ωB97M-V/SMD//B3LYP-D4 gives Ge–Ge bond scission in GeH(OH)₂-GeH₃ (Ge cluster model) by aqueous OH⁻ in the presence of N(CH₃)₄⁺ (with 3 extra water molecules treated explicitly, 1 mol L⁻¹ preassembled etchant, via an associative pathway) (remark: this method missed its lab check) a complexation free energy at 25 °C (reactant complex minus separated reactants) of 4.3 kJ/mol, a ΔG(separated reactants → TS1) for Ge-O formation with 2 H transfers at 25 °C of 33.4 kJ/mol, a relative free energy ΔG of the adduct IM1 at 25 °C (separated reactants taken as zero) of 15.6 kJ/mol, a ΔG(TS2, Ge–Ge cleavage) vs. separated reactants at 25 °C of 52.1 kJ/mol, a relative Gibbs energy ΔG of INT2 (bond cleaved, incoming group bound to the central atom, 25 °C, separated reactants as zero) of 40.5 kJ/mol and a G(TS3, H transfer) − G(isolated reactants) at 25 °C of 65.9 kJ/mol.